Computed values

La5Pb3S (space group P63/mcm) | DFT (r2SCAN) | μ0M 0.037 T | P(EF) 58 %
FeRhPdCu (space group F-43m) | DFT (r2SCAN) | μ0M 0.96 T | P(EF) -23 %
Ti6MoAl5 (space group Cmmm) | DFT (r2SCAN) | μ0M 0.097 T | P(EF) 4 %
NaNpO2(CO3) (space group Pmn21) | r2SCAN+U | μ0M 0.20 T
Tl2U2Se5 (space group Cmce) | r2SCAN+rVV10 | μ0M 0.19 T
Ni5Cu2Zn2 (space group P-1) | DFT (r2SCAN) | μ0M 0.18 T | P(EF) -52 %
Rb2K3PuO6 (space group C2/m) | DFT (r2SCAN) | μ0M 0.051 T
Hf4CuC2S (space group P-6m2) | DFT (r2SCAN) | μ0M 0.064 T | P(EF) 2 %
CuPtCrO6 (space group P-31c) | DFT (r2SCAN) | μ0M 0.13 T | P(EF) -100 %
FrNp2O6 (space group P-1) | r2SCAN+U | μ0M 0.13 T
Rb3CaAs2O6 (space group P-3m1) | DFT (r2SCAN) | μ0M 0.050 T | P(EF) -100 %
FeCo (space group C2/m) | DFT (r2SCAN) | μ0M 2.40 T | P(EF) -46 %; vs expt.: FeCo (phase not stated): saturation magnetisation 2.45 T (293 K, Permendur, nominal 50% Co 50% Fe)
Cu3Al4PaO12 (space group Im-3) | DFT (r2SCAN) | μ0M 0.13 T | P(EF) 100 %
La2Fe5B4 (space group Fmmm) | DFT (r2SCAN) | μ0M 0.42 T | P(EF) 9 %
Ti3Ge (space group Pm-3n) | DFT (r2SCAN) | μ0M 0.30 T | P(EF) 44 %
LaCu3Pd4O12 (space group Im-3) | DFT (r2SCAN) | μ0M 0.18 T | P(EF) -11 %
HgGaF6 (space group P-1) | DFT (r2SCAN) | μ0M 0.11 T
Cs4CoCl6 (space group Cc) | r2SCAN+U+rVV10 | μ0M 0.087 T
Co4NiRhIr2 (space group P4/mmm) | DFT (r2SCAN) | μ0M 1.38 T | P(EF) -50 %
CsPuGeTe3 (space group P21/m) | r2SCAN+rVV10 | μ0M 0.25 T
FeNiB (space group Ima2) | DFT (r2SCAN) | μ0M 1.21 T | P(EF) -56 %
monoclinic Cr3Se4 | DFT (r2SCAN) | μ0M 0.83 T | P(EF) 100 %
Ti4Cu2O (space group Fd-3m) | DFT (r2SCAN) | μ0M 0.28 T | P(EF) -23 %
Y3SnCN (space group P-3m1) | DFT (r2SCAN) | μ0M 0.024 T | P(EF) -47 %